DFT results

1. Ni(tmeda)Cl2* + Al(CH3)2Cl* → Ni(tmeda)Cl* + Al(CH3)2Cl2* on the Al/Ni-terminated NiAl(110) surface, tmeda: tetramethylethylenediamine: harmonic transition-state theory on RPBE//rev-vdW-DF2 (remark: the path may rise further; only an estimate, as no saddle converged; further bonds break past the saddle) log10 of the forward rate constant in s⁻¹ (200 °C, per site at unit coverages) 2.0, log10 of the forward rate constant in s⁻¹ (300 °C, per site at unit coverages) 3.6, log10 of the forward rate constant in s⁻¹ (400 °C, per site at unit coverages) 4.7, log10 of the backward rate constant in s⁻¹ (300 °C, per site at unit coverages) -3.3
2. single Fe atom on freestanding monolayer 1H-MoS2 with a V_Mo defect, where the atom settles on the sheet: r2SCAN+rVV10 (remark: this method missed its lab check) distance from the sheet's mid-plane 0.00 Å
3. elementary step MoO(NH2)Cl* → MoO(NH2)* + Cl* on β-Mo2N(001) (Mo/N termination): harmonic transition-state theory on rev-vdW-DF2 (remark: this method missed its lab check on barriers) log10 of the forward rate constant in s⁻¹ (200 °C) 12.2, log10 of the forward rate constant in s⁻¹ (300 °C) 12.3, log10 of the forward rate constant in s⁻¹ (400 °C) 12.4, log10 of the backward rate constant in s⁻¹ (300 °C, per site at unit coverages) 9.8
4. H-decorated O vacancy near the interface of amorphous SiO2 on amorphous InGaZnO4 (interface model 2), 0.4 Å deep in a-SiO2, measured from interface 1: r2SCAN meta-GGA (remark: one site in one model; includes a wider rearrangement of the stack; the passivant doesn't stay bonded at the defect; binding against interstitial H probably comes from the glass's unlike sites, not an attraction; an unsure charge correction; its depth differs with its charge; not checked against measurements) binding energy (positive if bound) relative to interstitial H 5.0 Å into the amorphous SiO2 (Fermi level at mid-gap of amorphous InGaZnO4) 1.55 eV
5. the reaction H2* + O* → OH* + H* on Ru(10-11): r2SCAN+rVV10//rev-vdW-DF2 (remark: the same calculation in rev-vdW-DF2 missed its lab check) activation barrier from the separately adsorbed reactants 1.09 eV
6. the reaction Ti(NH)Cl4* + H* → Ti(NH)Cl3* + HCl* on N/Ti-terminated TiN(100): harmonic transition-state theory on rev-vdW-DF2 (remark: this method missed its lab check on barriers; only an estimate, as no saddle converged; a reactant or product has no intact minimum) log10 of the forward rate constant in s⁻¹ (200 °C, per site at unit coverages) -1.9, log10 of the forward rate constant in s⁻¹ (300 °C, per site at unit coverages) 0.8, log10 of the forward rate constant in s⁻¹ (400 °C, per site at unit coverages) 2.7
7. dissociation of adsorbed CH3N(CH3)CH2CN(CH2)CH3 into adsorbed CH3N(CH2)CCH2 and N(CH3)2 on the Si-terminated NiSi2(111) surface: harmonic transition-state theory on optB88-vdW//rev-vdW-DF2 (remark: the same calculation in rev-vdW-DF2 missed its lab check on barriers) log10 of the forward rate constant in s⁻¹ (200 °C) 9.0, log10 of the forward rate constant in s⁻¹ (300 °C) 9.8, log10 of the forward rate constant in s⁻¹ (400 °C) 10.5, log10 of the backward rate constant in s⁻¹ (300 °C, per site at unit coverages) 2.4
8. interstitial C at the Σ11 (113)[1-10] symmetric tilt grain boundary in L12 Al3Sc, 1 solute atom per 1.11 nm²: DFT (PBEsol) (remark: not checked against measurements) Rice-Wang change in the work of separation per solute atom (negative if embrittling) (solute at its most stable site on either fracture surface) -0.28 eV
9. monoclinic hafnium(IV) oxide (P21/c), Ru interstitial (Ru_i), charge -1, spin 1/2, about C1 symmetry, nucleus: Ru with 4 O at 2.04 to 2.28 Å and 5 Hf at 2.59 to 2.76 Å, part of the defect and with the most spin: DD-PBE0 on HSE06 geometries (remark: this charge is never the stable one) net spin on the atom (in its Voronoi cell) 0.840 electrons
10. polar orthorhombic (Pca21) HfO2 with Mg on 3.12% of the cation sites and compensating vacancies on 1.56% of the O sites, (001) film at +1% biaxial strain, one quasi-random Hf31MgO63 cell, uniform polarization reversal with the polar and spacer layers swapping roles: r2SCAN+rVV10 (remark: this method missed its lab check; real films switch at far lower fields) intrinsic coercive field from the path's steepest slope (forward) 25.6 MV/cm, intrinsic coercive field from the path's steepest slope (backward) 28.4 MV/cm
11. hexagonal wurtzite GaN, (0001) film, ε_xx = ε_yy = -1%: r2SCAN+rVV10 (remark: not checked against measurements) longitudinal sound speed along c at open circuit 8.31 km/s
12. [MoOF4(HF)] species in an aqueous medium, distorted octahedral singlet complex: B3LYP-D4/C-PCM with no outer waters bond length from Mo to F 1.862 Å, bond length from Mo to HF 2.510 Å, bond length from Mo to oxo 1.647 Å
13. the reaction CH2CO* → CH2* + CO* on Mo(111): harmonic transition-state theory on r2SCAN+rVV10//rev-vdW-DF2 (remark: the same calculation in rev-vdW-DF2 missed its lab check on barriers) log10 of the forward rate constant in s⁻¹ (200 °C) 8.3, log10 of the forward rate constant in s⁻¹ (300 °C) 9.1, log10 of the forward rate constant in s⁻¹ (400 °C) 9.7, log10 of the backward rate constant in s⁻¹ (300 °C, per site at unit coverages) 7.9, log10 of the reaction probability per collision from the gas (300 °C) 0.0
14. amorphous SiO2 surface bearing 4.1 OH groups per nm², full inhibitor layer of butylphosphonic acid (bound by BuPO3H2 + OH* → PC4H10O3* + H2O), inhibitor coverage 3.4 nm⁻² (molecules), 1.45 nm² cell: r2SCAN+rVV10 (remark: this method missed its lab check on layers' densities and losses; one patch of a glass that a learned potential made; the reference surface relaxed to a lower form; the slab has a lower form) mean reaction energy per molecule -0.73 eV, reaction energy of putting back the most weakly held molecule -0.67 eV
15. isolated system of two neutral tungsten atoms, spin-polarized (unrestricted), lowest state found: scalar-relativistic r2SCAN expectation value of S² (1 Å apart) 0.65, expectation value of S² (1.1 Å apart) 0.63, expectation value of S² (1.2 Å apart) 0.61, expectation value of S² (1.3 Å apart) 0.58, expectation value of S² (1.4 Å apart) 0.49, expectation value of S² (1.5 Å apart) 0.35
16. InF3(01-12) surface, ligand transfer F* + Si(CH3)4 → CH3* + SiF(CH3)3, which hands CH3 to a top In atom (originally bonded to 6 F), 1.17 nm² surface cell: RPBE//r2SCAN+rVV10 (remark: r2SCAN+rVV10 missed its lab check on barriers; a lower path may exist) activation barrier (from the adsorbed state) 1.03 eV, transition-state energy (relative to the separated reactants) 1.32 eV, reverse barrier (from the adsorbed products) 1.53 eV, overall barrier (largest rise from any state to a later one, desorption included) 1.32 eV